First-principles data

cubic Ti3Nb intermetallic (Fm-3m) was studied in MACE-MPA-0 (machine-learned potential) (remark: doubtful: the cell and its end members may not have kept one structure), where its ΔE_mix vs. Im-3m Nb and Im-3m Ti equals -11.54 meV per atom.